Computed values

According to revTPSS, orthorhombic ordered Hf0.5Ti0.5Si [No. 26] (uniaxial strain ∥ [010]: -3%) has a computed bandgap of 0.00 eV.
At the PBE level, tetragonal Sr2TiHfO6 [No. 99] shows an average electron effective mass of 0.65 m0.
According to PET-OMat-S (machine-learned potential), Cu6SbAsSe8 [Amm2] has a mean atomic volume of 22.7 Å3/atom.
At the PBEsol level, tetragonal NaBiS2 [No. 123] shows an energy relative to the ordered I41/amd structure of 72.72 meV atom⁻¹.